Relaxed structures from a DFT study of the aqueous cleavage of the Si-O bond of SiF3-OAl(OH)3⁻ (a cluster model of a silicate of Al) by HF with H3O⁺; 3 further explicit waters, its parts already together

They can include metastable forms and fragments. Learned potentials proposed many of the starting structures.

The reactants' complex (1 Al, 4 F, 13 H, 8 O and 1 Si atoms, singlet), relaxed in B3LYP-D4 in a continuum of water:
27
pbc="F F F"
O 0.155 -0.912 1.064
Al 0.807 0.523 0.141
O 2.132 0.018 -0.86
O -0.504 1.166 -0.86
O 1.153 1.698 1.378
Si 0.839 2.515 2.67
F 0.646 1.607 3.966
F -0.488 3.392 2.566
F 1.998 3.542 3.039
F -2.521 1.597 0.272
O 1.134 -1.868 -2.504
O -0.047 -3.071 -0.358
O -2.057 -0.189 2.212
O -0.924 -0.174 -3.158
H 0.034 -1.782 0.548
H 2.967 -0.233 -0.439
H -1.571 1.405 -0.292
H -0.686 0.72 -1.731
H 1.767 -2.281 -3.11
H -2.314 0.53 1.584
H 1.642 -1.204 -1.964
H 0.353 -2.761 -1.209
H -0.968 -3.29 -0.572
H -0.7 -0.713 1.577
H -1.938 0.242 3.073
H -0.183 -0.822 -3.08
H -0.726 0.346 -3.952

The products' complex (1 Al, 4 F, 13 H, 8 O and 1 Si atoms, singlet), relaxed in B3LYP-D4 in a continuum of water:
27
pbc="F F F"
O 0.189 1.119 -0.986
Al 1.135 0.911 0.558
O 0.653 -0.767 1.111
O 0.509 1.959 1.793
O 2.782 0.96 0.053
Si 1.251 -2.291 -2.521
F 0.41 -2.298 -1.03
F 2.632 -2.613 -1.714
F 0.353 -3.564 -2.997
F 2.081 -2.307 -3.986
O -1.458 -1.001 2.537
O 0.735 -0.721 -2.766
O -2.126 1.582 2.055
O -2.349 1.431 -0.653
H -0.823 1.233 -0.898
H 0.586 -1.432 0.381
H 0.849 2.861 1.865
H -1.169 1.859 2.044
H -1.272 -1.163 3.475
H 0.364 0.429 -1.699
H -2.416 1.496 0.333
H 3.484 0.775 0.691
H -1.833 -0.084 2.493
H -2.594 2.202 2.635
H 1.039 -0.322 -3.595
H -2.837 0.627 -0.892
H -0.175 -0.883 1.713

An intermediate (1 Al, 4 F, 13 H, 8 O and 1 Si atoms, singlet), relaxed in B3LYP-D4 in a continuum of water:
27
pbc="F F F"
O 2.843 0.104 -0.563
Al 1.262 -0.002 0.126
O 0.518 -1.439 -0.708
O 0.283 1.448 -0.399
O 1.068 -0.175 1.813
Si 0.284 -0.457 3.19
F -1.309 -0.415 2.404
F 1.672 -0.546 4.148
F -0.104 -1.987 3.631
F -0.252 0.796 4.098
O -1.957 1.701 0.855
O 0.231 -1.073 -3.255
O 0.072 1.703 -3.033
O -1.691 -2.214 0.411
H 3.403 0.861 -0.349
H 0.41 -1.366 -1.718
H 0.176 1.613 -1.381
H -1.827 0.979 1.51
H -2.037 2.514 1.377
H -0.609 1.617 0.065
H -0.756 2.087 -3.366
H 1.01 -1.339 -3.768
H 0.209 -0.089 -3.301
H -1.662 -1.628 1.199
H 0.779 2.234 -3.434
H -1.672 -3.118 0.762
H -0.343 -1.807 -0.314

An intermediate (1 Al, 4 F, 13 H, 8 O and 1 Si atoms, singlet), relaxed in B3LYP-D4 in a continuum of water:
27
pbc="F F F"
O 2.137 0.962 -0.131
Al 0.859 0.904 1.05
O 0.816 2.066 2.331
O 0.927 -0.701 1.91
O -0.717 0.947 0.156
Si -1.591 -0.143 -1.043
F -0.129 -0.954 -1.231
F -2.355 -1.102 -2.176
F -2.92 0.865 -0.876
F -2.087 -1.151 0.219
O -1.019 0.973 -2.425
O 1.429 1.602 -2.588
O 1.492 -2.609 0.24
O -1.415 -1.267 2.854
H 1.788 1.36 -1.684
H 0.803 3.008 2.116
H 0.068 -0.971 2.382
H 3.035 1.169 0.159
H 1.132 -3.478 0.477
H -1.544 1.78 -2.548
H -1.301 1.665 0.453
H 1.89 1.029 -3.219
H -0.014 1.225 -2.502
H 0.879 -2.248 -0.432
H -1.819 -1.275 1.96
H 1.203 -1.496 1.344
H -1.546 -2.161 3.206

An intermediate (1 Al, 4 F, 13 H, 8 O and 1 Si atoms, singlet), relaxed in B3LYP-D4 in a continuum of water:
27
pbc="F F F"
O 0.868 1.254 -0.469
Al -0.062 0.986 1.049
O 0.153 2.165 2.281
O 0.414 -0.595 1.772
O -1.694 0.83 0.348
Si -2.345 0.315 -1.391
F -1.334 -1.058 -1.273
F -2.956 -0.183 -2.876
F -3.263 1.734 -1.395
F -3.563 -0.498 -0.547
O -0.973 1.159 -2.112
O 3.093 -0.114 -0.93
O 2.93 -1.108 1.651
O -0.962 -2.581 0.893
H 0.189 1.229 -1.284
H 0.042 3.101 2.07
H -0.124 -1.418 1.492
H 1.707 0.751 -0.682
H 3.154 -2.051 1.699
H -1.203 2.057 -2.39
H -2.441 0.933 0.958
H 3.002 -0.772 -1.64
H 3.863 0.423 -1.178
H 3.12 -0.836 0.723
H -1.246 -2.131 0.065
H 1.406 -0.848 1.774
H -1.777 -2.745 1.393

An intermediate (1 Al, 4 F, 13 H, 8 O and 1 Si atoms, singlet), relaxed in B3LYP-D4 in a continuum of water:
27
pbc="F F F"
O 0.746 1.881 -0.794
Al -0.784 0.693 -0.8
O -2.11 -0.764 -0.916
O -1.168 1.037 1.047
O 0.418 -0.67 -0.238
Si 0.603 -1.956 1.064
F 1.21 -2.968 -0.158
F -1.007 -2.481 0.724
F 2.198 -1.369 1.371
F 0.804 -3.184 2.205
O -1.919 1.913 -1.446
O -0.061 -0.847 2.256
O -0.244 0.184 -2.653
O 2.611 1.284 0.947
H 1.49 1.688 -0.138
H -1.878 -1.518 -0.318
H -2.102 1.14 1.289
H 0.991 -0.916 -0.978
H -2.311 2.514 -0.8
H -0.035 0.917 -3.257
H 2.522 0.314 1.09
H 0.61 -0.513 2.868
H -0.758 0.303 1.657
H 0.557 2.832 -0.761
H -0.858 -0.398 -3.131
H 3.519 1.418 0.636
H -3.041 -0.535 -0.767

An intermediate (1 Al, 4 F, 13 H, 8 O and 1 Si atoms, singlet), relaxed in B3LYP-D4 in a continuum of water:
27
pbc="F F F"
O 1.088 0.452 -1.133
Al 0.998 -0.293 0.566
O 0.664 -1.1 2.369
O 0.85 -2.116 -0.185
O -0.932 -0.177 0.452
Si -2.283 -0.528 -0.692
F -1.631 -2.105 -0.911
F -3.437 -0.846 -1.869
F -2.815 1.06 -0.506
F -3.265 -1.069 0.556
O -1.158 0.053 -2.063
O 0.83 1.488 1.448
O 0.639 3.079 -0.669
O 2.739 -0.488 0.948
H -0.145 0.221 -1.765
H -0.198 -0.975 2.797
H 1.152 -2.838 0.391
H 1.845 0.192 -1.677
H 0.812 2.19 -1.073
H -1.16 -0.508 -2.854
H -1.24 0.471 1.103
H 1.341 -0.951 3.049
H 0.728 2.237 0.793
H -0.274 3.297 -0.916
H 1.575 1.718 2.025
H -0.069 -2.338 -0.475
H 3.346 -0.127 0.289

An intermediate (1 Al, 4 F, 13 H, 8 O and 1 Si atoms, singlet), relaxed in B3LYP-D4 in a continuum of water:
27
pbc="F F F"
O 1.888 -0.791 -2.161
Al 0.629 -0.062 -1.108
O -0.149 -1.846 -0.833
O -0.582 0.193 -2.702
O -0.689 0.614 -0.118
Si -1.286 1.716 0.867
F -2.495 2.722 0.402
F -0.732 1.918 2.397
F -0.156 2.966 0.379
F -2.5 0.653 1.51
O 1.339 1.782 -1.407
O 1.787 -0.249 0.471
O 0.745 -1.3 2.648
O -1.628 -1.887 1.396
H 2.231 -0.235 -2.872
H 0.44 -2.614 -0.885
H -0.168 0.279 -3.576
H 2.298 1.909 -1.333
H -1.236 0.908 -2.63
H 0.907 2.397 -0.763
H -0.149 -1.576 2.335
H -2.301 -2.547 1.621
H 2.614 -0.726 0.301
H 1.4 -0.626 1.32
H 0.58 -0.638 3.336
H -2.07 -1.006 1.425
H -0.718 -1.952 -0.021

An intermediate (1 Al, 4 F, 13 H, 8 O and 1 Si atoms, singlet), relaxed in B3LYP-D4 in a continuum of water:
27
pbc="F F F"
O 0.984 -1.326 0.446
Al -0.803 -1.262 0.093
O -1.716 -2.467 0.926
O -0.975 -1.402 -1.637
O -1.257 0.483 0.437
Si -1.375 1.227 1.96
F -1.07 -0.282 2.649
F -0.022 1.809 2.673
F -2.78 1.319 2.77
F -1.66 2.7 1.237
O 1.973 -0.364 2.672
O 2.544 -0.482 -1.43
O -1.239 1.958 -1.601
O 0.461 0.357 -2.979
H 1.619 -1.029 -0.299
H -1.787 -2.394 1.887
H -1.147 -2.273 -2.02
H -1.276 1.122 -0.4
H 1.372 -0.984 1.316
H 1.453 0.436 2.866
H 2.883 -0.051 2.552
H 1.906 -0.147 -2.109
H 3.037 -1.195 -1.866
H -0.876 2.831 -1.385
H -0.58 1.529 -2.205
H -0.099 -0.387 -2.61
H 0.429 0.276 -3.945

The reactants' complex (1 Al, 4 F, 13 H, 8 O and 1 Si atoms, singlet), relaxed in B3LYP-D4 in a continuum of water:
27
pbc="F F F"
O -0.442 -0.588 1.761
Al 0.233 -0.054 -0.034
O 1.444 -1.404 -0.057
O -1.085 -1.308 -0.805
O 1.29 1.235 0.736
Si 1.657 1.653 2.192
F 2.759 2.813 2.226
F 2.281 0.492 3.099
F 0.448 2.238 3.061
F -2.942 0.209 -1.611
O 0.697 -2.974 1.933
O 0.701 0.582 -1.828
O -1.295 0.93 -3.496
O -1.26 1.207 -0.047
H -1.391 -0.506 1.942
H 2.359 -1.113 0.052
H -1.899 -0.867 -1.208
H -0.724 -1.917 -1.468
H 1.386 -3.052 2.61
H -2.03 0.702 -2.864
H 1.132 -2.513 1.156
H 1.372 0.041 -2.272
H -0.036 0.744 -2.501
H -0.156 -1.507 2.025
H -1.439 1.857 -3.742
H -1.03 2.136 -0.2
H -2.03 0.966 -0.662
